Calculated properties

| crystal | symmetry | case | theory | remark | result |
|---|---|---|---|---|---|
| amorphous HfO2 on amorphous SiO2 | - | Hf atom (bonded to 5 O at 1.93 to 2.36 Å; 4.0 Å from the defect's centre; 0.7 Å into the amorphous HfO2 from the interface) at an O vacancy with added H (charge +3; 0.9 Å into the amorphous HfO2 from the interface) in a stack | HSE06 ΔSCF | atoms' shifts narrowly missed their lab check; one small model of the interface; includes a wider rearrangement of the stack; atoms move off their sites; the passivant doesn't stay bonded at the defect; the frozen core made Hf's shifts 21% too large in test molecules | core-level Hf 4f binding-energy shift (relative to the same atom without the defect) 1.08 eV |
| low-density non-crystalline InGaZnO4 (mass density 5.24 g/cm³) | - | O atom (neighbours Ga at 2.05 Å (which has 5 O), In at 2.16 Å (5 O), In at 2.21 Å (4 O), In at 2.23 Å (5 O); 2.44 Å from the defect) at an O vacancy (charge 0; the missing O was bonded to 2 In and 1 Ga; nearest metals In at 2.4 Å, In at 2.5 Å, Ga at 3.1 Å, Ga at 3.4 Å and In at 3.5 Å) | r2SCAN with half a core hole | such values missed their lab check; a learned potential made the glass | shift of the onset of the O K-edge absorption (relative to the same atom without the defect) -0.28 eV; shift of the centroid of the O K-edge absorption (relative to the same atom without the defect) -0.19 eV |
| Ru(0001), with a quarter layer of O in hcp hollows (2×2) | - | band of the antisymmetric Ru-O stretch of O bonded to Hf and three Ru (2 modes per cell) at the reacting site after the step Hf(NMe2)4 → Hf(NMe2)3* + NMe2*, A_cell = 1.0 nm² | r2SCAN+rVV10 | not checked against measurements; the product may have lower forms | infrared intensity (per cell, field normal to the surface) 1.1 km/mol |
| α-cristobalite SiO2(101) with 4.9 single silanols per nm² | - | band of the Si-O stretch of OH bonded to Hf and Si (one mode per cell) at the reacting site after the step O-HfBr3* + NH3 → O-HfBr2(NH2)* + HBr (earlier: HfBr4 binds at O-H and loses Br as HBr), 1.6 nm² cell | DFT (PBEsol) | not checked against measurements; another conformer than in r2SCAN+rVV10; the product may have lower forms; rough, from few k-points | infrared intensity (per cell, summed over both in-plane directions) 200 km/mol |
| β-Si3N4(0001) with 6.0 F and 6.0 NH per nm² | - | etch step (*N)2SiF2 + FNO(g) → (*N)SiF3 + *N(NO) (FNO breaking the Si-N back bond; once the site has reacted with 1 HF; the site also has a dative bond to *NH2), 1.50 nm² cell | HSE06-D3(BJ)//r2SCAN+rVV10 | r2SCAN+rVV10 missed its lab check on barriers; a lower path may exist | activation barrier (from the adsorbed state) 0.63 eV; transition-state energy (relative to the separated reactants) 0.39 eV; reverse barrier 0.13 eV; overall barrier (largest rise from any state to a later one) 0.63 eV |
| α-Al2O3 | #167 | vacancy on the O sublattice next to Y incorporated on the Al sublattice, spin-polarized, total moment 0 μB at charge state +2 and 1 μB at charge state +1, not the lowest-energy structure but a metastable one at charge state +1 | DFT (r2SCAN) | such values missed their lab check | relaxation energy (charge +2, from the geometry of charge +1) 1.42 eV; Huang Rhys factor (charge +2, from the geometry of charge +1) 22; effective phonon energy (charge +2, along the +2/+1 configuration coordinate) 57 meV; relaxation energy (charge +1, from the geometry of charge +2) 1.43 eV; Huang Rhys factor (charge +1, from the geometry of charge +2) 21; effective phonon energy (charge +1, along the +2/+1 configuration coordinate) 58 meV |
| the gas-phase dissociative electron attachment e⁻ + B(CH2SiMe3)Cl2 → B(CH2SiMe3)Cl⁻ + Cl | - | - | CCSD(T)//ωB97X-D3(BJ) | not checked against measurements | thermochemical threshold energy at 0 K 4.43 eV |
| RhSi | #62 | Au incorporated on the Rh sublattice | optB86b-vdW on r2SCAN geometries | not checked against measurements | solution energy (against bulk Au and bulk Rh) 1.63 eV |
| 2-atom Re cluster adsorbed on H-passivated Si(100)-2×1, one H bonded to every dimer atom | - | most stable isomer identified, with any surface reaction | r2SCAN+rVV10 | it reacts with the surface, and a lower structure may well be missing | shortest Re-Re distance within the cluster 2.27 Å; shortest distance to a surface H atom 1.65 Å; net Bader charge on the cluster 0.69 e; net Hirshfeld spin moment on the cluster 0.0 μB; adhesion energy against the free cluster frozen in this shape (positive if bound) 8.06 eV |
| HfZrO4 | Pc | Ta on Hf's site next to Y on Hf's site, polar orthorhombic phase, Hf and Zr in alternate (001) planes, charge 0 | DFT (r2SCAN) | - | Bader charge of O (one atom 0.9 Å from the defect's centre) -1.25 e; Bader charge of O (one atom 2.1 Å from the defect's centre) -1.33 e; Bader charge of O (one atom 2.4 Å from the defect's centre) -1.34 e; Bader charge of O (one atom 2.5 Å from the defect's centre) -1.29 e; Bader charge of O (mean over 2 atoms 2.6 Å from the defect's centre) -1.32 e; Bader charge of O (mean over 2 atoms 3.1 Å from the defect's centre) -1.35 e |
| cleavage of the Si–Si bond in the Si cluster model SiH2(SiH3)-SiH3 by aqueous F⁻ | - | no explicit water beyond the model, etchant concentration 1 mol·L⁻¹, associative mechanism | PBE0-D3(BJ)/SMD//B3LYP-D4 | this method missed its lab check; rough, as its top isn't a saddle; with so few waters the barrier may be far off | Gibbs energy barrier at 25 °C (largest rise from the reactants or any minimum reached first) 62.0 kJ/mol; log10 of the Eyring rate per bond in s⁻¹ (25 °C, 1 mol/L of etchant) 1.9 |
| monoclinic HfO2 | - | In incorporated on the Hf sublattice next to C incorporated on the O sublattice, charge 0, spin 1/2, on the O site with 3 Hf at a mean 2.08 Å, about C1 symmetry, nucleus: O with 3 Hf at 2.05 to 2.10 Å, 2.82 Å from the atom with the most spin | hybrid DFT (HSE06) | - | net p spin on the atom (in its PAW sphere) 0.016 electrons |
| OsAl | Pm-3m | Zr on Os's site, rich limits set by the pure elements or spontaneous vacancies, ignoring other compounds | RPBE on r2SCAN geometries | not checked against measurements | solution energy (Os-rich, Zr from bulk Zr) 0.16 eV; solution energy (Al-rich, Zr from bulk Zr) -0.56 eV |
| amorphous In-Ga-Zn oxide (In:Ga:Zn = 5:1:6) | - | Zn atom (bonded to 4 O at 1.93 to 2.00 Å), defect-free, quenched sample 5 | r2SCAN with semicore states | such values missed their lab check; a learned potential made the glass | quadrupole coupling C_Q of ⁶⁷Zn 10.5 MHz |
| amorphous Ga-Zn oxide (Ga:Zn = 5:1) | - | Ga atom (with a share of the trapped electrons; neighbours O at 1.92, 1.98 and 2.09 Å; nearest metal Zn at 2.47 Å; 3.84 Å from the defect) at interstitial H (charge -1; as a hydroxyl; nearest metals Ga at 2.5 Å, Zn at 2.6 Å, Ga at 2.7 Å, Zn at 2.8 Å and Ga at 3.0 Å) | LAK on r2SCAN geometries | such values missed their lab check; a learned potential made the glass; metals trap two of the electrons | quadrupole coupling C_Q of ⁷¹Ga -35.1 MHz; field-gradient asymmetry η 0.64 |
| GaAs(111) slab | #216 | relaxed 1×1 slab, thickness 19.6 Å, interlayer spacing at the cut 2.46 Å, one side Ga-terminated and the other As-terminated | DFT (r2SCAN) | may depend on the slab's thickness | work function (on the side cut with Ga outermost) 4.07 eV; work function (on the side cut with As outermost) 5.41 eV |
| otherwise H-covered Si(001)-2×1 | - | reaction GeCl3* + H* → GeCl2* + HCl(g) (elimination from an adsorbed fragment; the group's Cl leaves with the other site's H) at neighbouring atoms of two dimers in one row (Ge-GeCl3 and Ge-H), 2.36 nm² cell | r2SCAN+rVV10 | not checked against measurements; the path ends above the lowest product, and the step's own rise may be far lower; the path's product lies well above the lowest | overall barrier (largest rise from any state to a later one, desorption included) 2.35 eV |
| amorphous In-Zn oxide (In:Zn = 5:1) | - | O atom (bonded to 3 In and 1 Zn; 2.58 Å from the defect) at interstitial H (charge +1; as a hydroxyl; nearest metals In at 2.4 Å, In at 2.6 Å, Zn at 2.8 Å, In at 2.8 Å and In at 2.8 Å) | DFT (r2SCAN) | such values missed their lab check; a learned potential made the glass | quadrupole coupling C_Q of ¹⁷O 3.02 MHz; field-gradient asymmetry η 0.48 |
| the reaction Sc(MeCp)3* → Sc(MeCp)2* + (MeCp)* on Al/Sc-terminated Al3Sc(111) precovered with 2.5 CH3CH(CH2)CH3 per nm² | - | 2.03 nm² cell | harmonic transition-state theory on optB88-vdW//rev-vdW-DF2 | the same calculation in rev-vdW-DF2 missed its lab check on clean surfaces' barriers; the barrier may be too high, as the path starts above the reactants' lowest state; only an estimate, as no saddle converged; may be too fast, as any rise to the separated fragments isn't counted | log10 of the forward rate constant in s⁻¹ (200 °C) -1.4; log10 of the forward rate constant in s⁻¹ (300 °C) 1.0; log10 of the forward rate constant in s⁻¹ (400 °C) 2.7 |
| amorphous oxide of In and Zn in the atomic ratio 1:2 | - | O atom (bonded to 3 In and 1 Zn; 2.97 Å from the defect) at interstitial H (charge -1; as a hydroxyl; nearest metals Zn at 2.2 Å, Zn at 2.4 Å, Zn at 2.5 Å, In at 2.7 Å and In at 2.7 Å) | DFT (r2SCAN) | not checked against measurements; a learned potential made the glass; metals trap two of the electrons, and in HSE06 such forms are almost never as stable as charge +1; includes a lasting rearrangement of the glass; without the cell's charged background, about 0.2 eV higher per unit of positive charge; with the core hole its sign may differ | initial-state O 1s binding-energy shift (relative to its element's mean in the defect-free film) 0.21 eV; initial-state O 1s binding-energy shift (relative to the same atom without the defect) 0.28 eV |
| the gas-phase insertion Ta(CH3)3Cl2 + GeH2 → Ta(GeH2CH3)(CH3)2Cl2 | - | - | r2SCAN-D4//ωB97X-D3(BJ) | the same calculation in ωB97M-V missed its lab check on transition metals' reaction enthalpies | reaction enthalpy at 298 K -182.8 kJ/mol |
| bare bixbyite Y2O3(111) | - | recoil ejection of O from the surface, 11.09 eV O recoil perpendicular to and away from the surface, site 1.36 Å below the outermost atom, 4 O–Y surface bonds, cell area 1.94 nm², 0 K, one run | r2SCAN molecular dynamics | - | rise of the O (at 4.7 fs) 0.54 Å; rise of the O (at 9.56 fs) 1.08 Å; rise of the O (at 13.92 fs) 1.52 Å; rise of the O (at 19.81 fs) 2.05 Å; rise of the O (at 26.75 fs) 2.58 Å; rise of the O (at 33.46 fs) 3.02 Å |
| interstitial O near the interface of SiO2 on 4H-SiC(11-20) | - | 1.7 Å into the 4H-SiC from interface 2, bonded to 3 Si at charge +2, bonded to 1 C + 1 Si at charge -2 | hybrid DFT (HSE06) | one site in one model; a metastable level; includes a wider rearrangement of the stack; the defect moves or rebonds away from this site; this method missed its lab check | transition level above valence band of 4H-SiC (+1/0) 0.20 eV; transition level below conduction band of 4H-SiC (+1/0) 2.94 eV; transition level above valence band of amorphous SiO2 (+1/0) 2.31 eV; transition level below conduction band of amorphous SiO2 (+1/0) 5.16 eV |
| (111) surface of germanium with one F atop every top-layer Ge atom | - | etch step (*Ge)GeF3 + HCl(g) → *GeH + GeClF3(g) (HCl breaking the last Ge-Ge back bond; once the site has reacted with 2 F2), A = 1.25 nm² per surface cell | HSE06-D3(BJ)//r2SCAN+rVV10 | r2SCAN+rVV10 missed its lab check on barriers; an adsorbed atom starts beneath the surface; other bonds change too | activation barrier (from the adsorbed state) 2.27 eV; transition-state energy (relative to the separated reactants) 2.06 eV; reverse barrier (from the adsorbed products) 1.70 eV; overall barrier (largest rise from any state to a later one, desorption included) 2.27 eV |
| TiSi2 | #70 | unsupported (010) film with a thickness of 1.24 nm, made, a the smallest lattice constant and c the largest, thickness 18 atomic layers, Si outermost on each face with the cut 0.72 Å above the next Ti layer, ordered one-sided adsorption of 4.9 F atoms per square nanometer on top | RPBE on rescaled r2SCAN geometries | - | density of states at the Fermi level (per atom of the conductor) 0.446 states/(eV atom) |
| amorphous Ga-Zn oxide (Ga:Zn = 1:5) | - | O atom (neighbours Ga at 1.83 Å (which has 4 O), Zn at 1.92 Å (4 O), Zn at 2.01 Å (4 O)), defect-free, quenched sample 5, 1 eV broadening, energy scale calibrated to ZnO's measured peak | LAK with a full core hole on r2SCAN geometries | such values missed their lab check; a learned potential made the glass | onset of the O K-edge absorption (where the cross-section reaches 0.25 Mb) 531.93 eV; centroid of the O K-edge absorption (over 528 to 548 eV) 538.45 eV; peak energy of the O K-edge absorption (1st of 2 peaks) 536.4 eV; peak energy of the O K-edge absorption (2nd of 2 peaks) 541.9 eV |
| 4H-SiC | #186 | Cd incorporated on the Si sublattice, 4H polytype, charge +1, spin 3/2, on the hexagonal site of Si, about C3v symmetry, nucleus: Si with 4 C at 1.86 to 1.88 Å, 1.86 Å from the atom with the most spin, mean of 3 alike, the lower in isotropic coupling's size of 2 such | DD-PBE0 on HSE06 geometries | the isotropic part lacks core polarization | isotropic ²⁹Si hyperfine coupling a 6.25 MHz; axial ²⁹Si hyperfine coupling b (A∥ = a + 2b) -0.27 MHz |
| F-terminated m-ZrO2(-111) (18.0 F nm⁻²) | - | ligand transfer F* + Ga(CH3)3 → CH3* + GaF(CH3)2, which hands CH3 to a top Zr atom (originally bonded to 5 F and 3 O), A = 1.33 nm² per surface cell | rev-vdW-DF2//r2SCAN+rVV10 | not checked against measurements; the starting site has a lower form; the surface is metastable, as it has a lower form | energy of the most strongly bound state found (relative to the separated reactants) -0.75 eV; reaction energy (from the most strongly bound state found to the separated products) 1.69 eV |
| ZnO | - | Sc–vacancy pair moving on the Zn sublattice, path: the lowest for long-range travel within one plane, charge -1 | DFT (r2SCAN) | a rival form or path lies close; not checked against measurements | migration barrier at a hydrostatic volume change of -1.5% 1.271 eV; migration barrier at a hydrostatic volume change of +1.5% 1.184 eV; migration barrier at -2% biaxial strain in the (001) plane 1.156 eV; migration barrier at +2% biaxial strain in the (001) plane 1.271 eV; migration barrier at -1% strain under uniaxial stress along [100] in the most favourable orientation 1.202 eV; migration barrier at +1% strain under uniaxial stress along [100] in the most favourable orientation 1.229 eV |
| wurtzite ZnO with Mn on 16.7% of the cation sites | - | stress-free, one quasi-random Zn40Mn8O48 cell, lowest unconstrained path found for polarization reversal in 48 formula units | HSE06 on r2SCAN+rVV10 geometries | not checked against measurements; a structure has almost no gap, so the k-mesh may be too coarse; an electronic state is unsure | switching barrier 52.4 meV per formula unit |
| bare Mo(110) | - | band of the symmetric C-H stretch of CH3 bonded to three Mo (one mode per cell) at the reacting site after the step NMe2* → NMe* + CH3* (earlier: NMe2 is adsorbed alone), 1.1 nm² cell | rev-vdW-DF2 | such values missed their lab check in r2SCAN+rVV10; the product may have lower forms | harmonic wavenumber 2652 cm-1 |
| the reaction RhCl3* → RhCl2* + Cl* on Al/Rh-terminated RhAl(110) precovered with 3.0 CH3CH(CH2)CH3 per nm² | - | 1.01 nm² cell | rev-vdW-DF2 | the layer rearranges into a higher form than its reference, and a lower one may exist | Rh-Cl distance in the transition state (breaking bond) 2.74 Å; magnitude of the transition state's imaginary frequency (rigid slab) 104 cm-1; net Bader charge on the adsorbate in the transition state -1.76 e; zero-point correction to the forward barrier -0.02 eV |